crystal; case; functional; remark; harmonic free energy of adsorption at 10 Pa (200 °C) [eV]; harmonic free energy of adsorption at 10 Pa (300 °C) [eV]; harmonic free energy of adsorption at 10 Pa (400 °C) [eV]
CH₃CHCHC(CH₃)O adsorbate on Mo(110); -; r²SCAN+rVV10//rev-vdW-DF2; the same calculation in rev-vdW-DF2 missed its lab check on binding energies; -1.99; -1.67; -1.36
CH₃CH(CH₃)OH/TiSi₂(021) adsorption system (C49 phase, Si outermost layer, axes ordered a < c < b); -; optB88-vdW//rev-vdW-DF2; the same calculation in rev-vdW-DF2 missed its lab check on binding energies; 0.54; 0.79; 1.03
adsorbed Al(CH₂CHCH₂)I₂ on Al/Ir-terminated IrAl(110); -; r²SCAN+rVV10//rev-vdW-DF2; the same calculation in rev-vdW-DF2 missed its lab check on binding energies; -2.63; -2.31; -2.00
adsorbed Al(N(CH₃)₂)3 on the aluminum-terminated (110) surface of Al₃Ti; -; optB88-vdW//rev-vdW-DF2; the same calculation in rev-vdW-DF2 missed its lab check on binding energies; -1.14; -0.82; -0.50
CH₄ adsorbate on Rh(111); -; r²SCAN+rVV10//rev-vdW-DF2; "the same calculation in rev-vdW-DF2 missed its lab check on binding energies; the slab's lower magnetic state isn't used"; 0.59; 0.74; 0.89
atomic iodine adsorbed on tungsten (110); -; rev-vdW-DF2; this method missed its lab check on binding energies; -2.63; -2.42; -2.21
SiH3OC(CH3)(CHC(CH3)(O)) adsorbed on Ru/Si-terminated CsCl-type RuSi(110); -; rev-vdW-DF2; "this method missed its lab check on binding energies; a lower, chelated state may have been missed"; -0.66; -0.33; 0.01
SiBr2Cl2 adsorbed on Mo/Si-terminated tetragonal MoSi2(110); -; RPBE//rev-vdW-DF2; the same calculation in rev-vdW-DF2 missed its lab check on binding energies; 0.54; 0.80; 1.05
I/TiSi(210) (adatom, Si-terminated surface, b < c < a); -; optB88-vdW//rev-vdW-DF2; the same calculation in rev-vdW-DF2 missed its lab check on binding energies; -1.72; -1.52; -1.32
H₂O adsorbate on Ir(111); -; optB88-vdW//rev-vdW-DF2; the same calculation in rev-vdW-DF2 missed its lab check on binding energies; 0.55; 0.75; 0.96
CO₂ adsorbate on Ru(101̄1); -; optB88-vdW//rev-vdW-DF2; the same calculation in rev-vdW-DF2 missed its lab check on binding energies; 0.38; 0.63; 0.87
C₂H₄/TaSi₂(101̄2) (Si-terminated); -; r²SCAN+rVV10//rev-vdW-DF2; the same calculation in rev-vdW-DF2 missed its lab check on binding energies; -0.02; 0.25; 0.51
atomic Cl adsorbed on Ni/Si-terminated NiSi(010) (axes b < a < c); -; RPBE//rev-vdW-DF2; the same calculation in rev-vdW-DF2 missed its lab check on binding energies; -2.20; -2.00; -1.80
Hdmap adsorbed on Al/Ni-terminated NiAl(110); Hdmap: 1-dimethylamino-2-propanol; r²SCAN+rVV10//rev-vdW-DF2; the same calculation in rev-vdW-DF2 missed its lab check on binding energies; 0.13; 0.40; 0.67
TaBr₄/Al₃Ta(110) (Al-terminated); -; RPBE//rev-vdW-DF2; the same calculation in rev-vdW-DF2 missed its lab check on binding energies; -0.45; -0.15; 0.14
adsorbed RhF₃ on Al/Rh-terminated RhAl(110); -; RPBE//rev-vdW-DF2; "the same calculation in rev-vdW-DF2 missed its lab check on binding energies; some starts fell apart, so it may be short-lived"; -2.47; -2.18; -1.90
AlCpCl2 adsorbed on Al-terminated γ-TiAl(110); -; RPBE//rev-vdW-DF2; the same calculation in rev-vdW-DF2 missed its lab check on binding energies; 0.53; 0.80; 1.07
SiH3OCH(CH2N(CH3)2)(CH3) adsorbed on Si-terminated NiSi2(111); -; rev-vdW-DF2; "this method missed its lab check on binding energies; some starts fell apart, so it may be short-lived"; 0.53; 0.81; 1.08
MoOCl₃/Mo₅Si₃(110) (Si-terminated); -; r²SCAN+rVV10//rev-vdW-DF2; "the same calculation in rev-vdW-DF2 missed its lab check on binding energies; a bond is so stretched that an adsorbate may be little more than its pieces"; -2.01; -1.69; -1.38
Al(CH₃)Cl₂ adsorbed on θ-CuAl₂(001) with Al termination; -; rev-vdW-DF2; this method missed its lab check on binding energies; -0.33; -0.07; 0.18
AlH₂(acac)* on Al–Co-terminated CoAl(110); acac: acetylacetonate; optB88-vdW//rev-vdW-DF2; "the same calculation in rev-vdW-DF2 missed its lab check on binding energies; some starts fell apart, so it may be short-lived"; -1.98; -1.70; -1.43
CH₃CH₂CH₂CH₃/CoSi₂(111) (Si-terminated); -; rev-vdW-DF2; this method missed its lab check on binding energies; 0.77; 0.99; 1.21
Al(N(CH₃)₂)(CH₃)₂(ads) on Al₃Sc(111) terminated by a mixed Al/Sc layer; -; optB88-vdW//rev-vdW-DF2; the same calculation in rev-vdW-DF2 missed its lab check on binding energies; -0.19; 0.12; 0.42
adsorbed Al(N(CH₃)₂)3 on the aluminum-terminated (100) surface of RuAl; -; optB88-vdW//rev-vdW-DF2; the same calculation in rev-vdW-DF2 missed its lab check on binding energies; -1.48; -1.15; -0.84